According to MS-B86bl, a nanosheet of SSb2Te2 (Pm) (layer count 2) (remark: doubtful) has an E_vac − E_CBM of 4.65 eV.
According to r²SCAN, the (110) surface of AlF6NaTl2 (Fm-3m) (8.8 Å slab) has an E_vac − E_CBM of 2.55 eV.
At the r²SCAN level, a (100) film of SrZnAsF (about 8 Å thick, with P for the outermost As) shows an E_vac − E_CBM of 2.20 eV.
At the GGA-PBEsol level, the (010) surface of RbSbF3Br (P-1) (13.6 Å film) shows an E_vac − E_CBM of 2.18 eV.